zinc blende GaN doped with 16.7% La on the cation sites, zero pressure, one Ga$_{40}$La$_8$N$_{48}$ SQS by LDA (remark: not checked against measurements) → lattice constant a 4.619 Å
cubic ScAl (Pm$\bar{3}$m) by r²SCAN → a 3.372 Å
AlB2-type VB$_2$ (P6/mmm) by RPBE → a 3.012 Å, lattice parameter c 3.048 Å; vs experiment: a = 3, c = 3.06 Å (C32)
Ti-substituted Pca2₁ Hf$_{0.5}$Zr$_{0.5}$O$_2$, 6.25% of cation sites, (001) epitaxial film, +1% biaxial strain, alloy modeled by one Hf$_{15}$Zr$_{15}$Ti$_2$O$_{64}$ SQS by GGA-PBEsol (remark: not checked against measurements) → lattice constant a 5.286 Å, cell length b 5.064 Å, lattice constant c 5.016 Å
yttrium-doped GaN, hexagonal BN-like polymorph with planarity enforced, 33.3% cation-site doping, zero pressure, one Ga$_{32}$Y$_{16}$N$_{48}$ SQS by LDA (remark: not checked against measurements) → lattice constant a 3.511 Å, lattice constant c 4.721 Å
lanthanum-doped wurtzite Al$_{0.67}$Sc$_{0.33}$N (16.7% of cation sites), (0001) epitaxial film, +2% biaxial strain, alloy modeled by one Al$_{24}$Sc$_{16}$La$_8$N$_{48}$ SQS by r²SCAN (remark: not checked against measurements) → lattice constant a 3.491 Å, lattice constant c 5.054 Å
sphalerite-structure AlN:(Mg,Hf) with 12.5 at.% Mg and 12.5 at.% Hf relative to all cations, zero pressure, one Al$_{36}$Mg$_6$Hf$_6$N$_{48}$ SQS by r²SCAN+rVV10 (remark: not checked against measurements) → lattice constant a 4.476 Å
ZrO$_2$ (polar orthorhombic, No. 29) doped with Sr and Mo on 6.25% and 6.25% of the cation sites respectively, zero pressure, one Zr$_{28}$Sr$_2$Mo$_2$O$_{64}$ SQS by LDA (remark: not checked against measurements) → lattice constant a 5.223 Å, cell length b 5.044 Å, lattice constant c 5.062 Å